According to transition-state theory on r2SCAN+rVV10, the reaction GaMe3 → C3H8Ga* + H* (by C-H scission, on the surface's metal atoms; GaMe3 = trimethylgallium) at a full inhibitor layer of aniline (bound by aniline → C6H6N* + ½ H2; 4.5 per nm²) on bare TiN(100) (1.78 nm² cell, gas at 10 Pa) (remark: not checked against measurements; from a constrained structure, not a true saddle; with estimated vibrations) has an Arrhenius E_a of the reaction from the adsorbed state at 250 °C of 1.78 eV, a log10 of the prefactor of the reaction from the adsorbed state in s⁻¹ at 250 °C of 10.0, a decadic logarithm of the rate coefficient in s⁻¹ for reaction out of the adsorbed state at 250 °C of -7.1 and a log10 of the reactive sticking coefficient at 250 °C of -19.6.

At the transition-state theory on rev-vdW-DF2//r2SCAN+rVV10 level, the reaction RuCp2 → C10H9Ru* + H* (by C-H scission; RuCp2 = bis(cyclopentadienyl)ruthenium) at a full inhibitor layer of bis(dimethylamino)dimethylsilane (bound by SiMe2(NMe2)2 → SiC6H17N2* + ½ H2; 1.9 per nm²), less one molecule per cell, on clean (0001) facet of Ru (1.57 nm² periodic slab, gas held at 10 Pa) (remark: not checked against measurements; from a constrained structure, not a true saddle; the top may be a constrained point on the way into the layer; with estimated vibrations) shows an Arrhenius E_a of the reaction from the adsorbed state at 250 °C of 0.30 eV, a decadic logarithm of the rate coefficient in s⁻¹ for reaction out of the adsorbed state at 250 °C of 9.5 and a common logarithm of the rate coefficient for the reverse process (per second) at 250 °C of 3.0.

At the transition-state theory on rev-vdW-DF2//r2SCAN+rVV10 level, the reaction Ru(EtCp)(dmpd) → C14H19Ru* + H* (by C-H scission; Ru(EtCp)(dmpd) = (2,4-dimethylpentadienyl)(ethylcyclopentadienyl)ruthenium) at a full inhibitor layer of aniline (bound by aniline → C6H6N* + ½ H2; 5.4 per nm²), less one molecule per cell, on clean (111) facet of Cu (1.48 nm² periodic slab, gas held at 10 Pa) (remark: not checked against measurements; a structure isn't fully relaxed; a surface atom is drawn up, over an unknown barrier; from a constrained structure, not a true saddle; with estimated vibrations) shows an Arrhenius E_a of the reaction from the adsorbed state at 250 °C of 3.04 eV, a decadic logarithm of the rate coefficient in s⁻¹ for reaction out of the adsorbed state at 250 °C of -15.2 and a log10 of the reactive sticking coefficient at 250 °C of -29.8.

According to transition-state theory on optB88-vdW//r2SCAN+rVV10, the reaction C6H9* + H2O → BuCCH + OH* at a full inhibitor layer of 1-hexyne (bound by BuCCH + OH* → C6H9* + H2O; 5.0 per nm²) on amorphous HfO2 with 6.7 OH per nm² (1.19 nm² cell, gas at 10 Pa) (remark: r2SCAN+rVV10 missed its lab check on layers' densities and losses; one patch of a glass that a learned potential made; other bonds change too; the reference surface relaxed to a lower form) has an Arrhenius E_a of the reaction from the adsorbed state at 250 °C of 0.61 eV, a decadic logarithm of the rate coefficient in s⁻¹ for reaction out of the adsorbed state at 250 °C of 7.4, a common logarithm of the rate coefficient for the reverse process (per second) at 250 °C of 4.5 and a log10 of the reactive sticking coefficient at 250 °C of -1.7.